DFT results

NbW3SSe7 in Pm, no. 6, neutral Vac_W (site 3 of 3), 24-atom cell by r²SCAN+rVV10 => average outward displacement of the defect's nearest neighbors 0.019 Å, largest host-atom relaxation distance 0.492 Å
YAgS2 in C2/m, no. 12, neutral Vac_Y, 32-atom cell by r2SCAN => average outward displacement of the defect's nearest neighbors 0.137 Å, largest host-atom relaxation distance 1.275 Å
B6N3P2As in P3m1, neutral N vacancy (site 2 of 3), 48-atom cell by r2SCAN (remark: doubtful: the cell, or its vacuum, may be too small for this result) => average outward displacement of the defect's nearest neighbors 0.515 Å, largest host-atom relaxation distance 0.658 Å
YZn6Ga2 in P4/mmm, no. 123, neutral Vac_Y, 36-atom cell by r2SCAN => average outward displacement of the defect's nearest neighbors -0.019 Å, largest host-atom relaxation distance 0.035 Å
Sb2SnSe5 in P1, no. 1, neutral Se_Sb (site 1 of 2), 32-atom cell by r²SCAN+D3(BJ) => average outward displacement of the defect's nearest neighbors 0.185 Å, largest host-atom relaxation distance 1.000 Å
Cd2P2O7 in P-1, neutral P vacancy (site 2 of 2), 44-atom cell by HSE06 => average outward displacement of the defect's nearest neighbors -0.071 Å, largest host-atom relaxation distance 0.808 Å
CaLa2Ag6 in P6/mmm, neutral Ag vacancy, 27-atom cell by r2SCAN => average outward displacement of the defect's nearest neighbors -0.074 Å, largest host-atom relaxation distance 0.075 Å
Ba3Fe2SnO9 in P4/mmm, no. 123, neutral Vac_Ba (site 1 of 2), 30-atom cell by r2SCAN => average outward displacement of the defect's nearest neighbors 0.055 Å, largest host-atom relaxation distance 0.147 Å
Ti3CrN4 in Pmmm, no. 47, neutral Vac_Cr, 32-atom cell by PBEsol => average outward displacement of the defect's nearest neighbors 0.048 Å, largest host-atom relaxation distance 0.097 Å
H2Ti6O13 in C2/m, neutral H vacancy, 42-atom cell by HSE06 => average outward displacement of the defect's nearest neighbors 0.162 Å, largest host-atom relaxation distance 0.234 Å
RbHgGaF6 in P312, no. 149, neutral Vac_F, 27-atom cell by r2SCAN (remark: doubtful: the result may have an error that comes from the set-up or the analysis) => average outward displacement of the defect's nearest neighbors 0.375 Å
Zr4Co7Ge6 in Im-3m, no. 229, neutral Vac_Co (4-fold site), 34-atom cell by r2SCAN => average outward displacement of the defect's nearest neighbors -0.061 Å, largest host-atom relaxation distance 0.062 Å
Pt2CuAl in P4/mmm, neutral Al-on-Pt antisite, 32-atom cell by r2SCAN => average outward displacement of the defect's nearest neighbors -0.005 Å, largest host-atom relaxation distance 0.141 Å
InAlPSb in R3m, neutral In-on-Al antisite (next to 3 P and 1 Sb), 32-atom cell by r2SCAN => average outward displacement of the defect's nearest neighbors 0.124 Å, largest host-atom relaxation distance 0.176 Å
elpasolite Cs2NaBiF6, neutral Vac_F, 30-atom cell by r2SCAN => average outward displacement of the defect's nearest neighbors 0.010 Å, largest host-atom relaxation distance 0.139 Å
Zr2TiSe6 in P-3m1, no. 164, neutral Vac_Se (site 3 of 3), 36-atom cell by r²SCAN+D3(BJ) => average outward displacement of the defect's nearest neighbors 0.030 Å, largest host-atom relaxation distance 0.034 Å
Ba2SrMgO in P4/mmm, no. 123, neutral Vac_Mg, 30-atom cell by r2SCAN => average outward displacement of the defect's nearest neighbors 0.010 Å, largest host-atom relaxation distance 0.029 Å
LaInAl in P-6m2, no. 187, neutral Al_In, 36-atom cell by PBEsol (remark: doubtful: the cell's symmetry or starting geometry may have kept it from a lower structure) => average outward displacement of the defect's nearest neighbors -0.063 Å, largest host-atom relaxation distance 0.077 Å
Ti2Ru4PtAl3 in R3m, no. 160, neutral Al_Ti (next to 6 Al, 1 Pt and 7 Ru), 30-atom cell by r2SCAN => average outward displacement of the defect's nearest neighbors -0.005 Å, largest host-atom relaxation distance 0.029 Å
KCu2BiCl6 in P-1, no. 2, neutral Vac_Cu, 30-atom cell by r2SCAN => average outward displacement of the defect's nearest neighbors -0.020 Å, largest host-atom relaxation distance 0.761 Å
In2Ga3AlSb6 in Pm, no. 6, neutral Al_Ga (site 3 of 3), 24-atom cell by r2SCAN => average outward displacement of the defect's nearest neighbors 0.007 Å, largest host-atom relaxation distance 0.011 Å
Mo2IrRh5 in Amm2, no. 38, neutral Vac_Rh (site 3 of 3), 32-atom cell by r2SCAN => average outward displacement of the defect's nearest neighbors -0.044 Å, largest host-atom relaxation distance 0.074 Å
TiSi3TaC5 in P3m1, no. 156, neutral Vac_Ti, 40-atom cell by r2SCAN => average outward displacement of the defect's nearest neighbors 0.074 Å, largest host-atom relaxation distance 0.126 Å
CsRbH2 in Cmmm, neutral Cs-on-Rb antisite, under +1.2% of biaxial strain in the (110) plane, 32-atom cell by PBEsol => average outward displacement of the defect's nearest neighbors 0.048 Å, largest host-atom relaxation distance 0.051 Å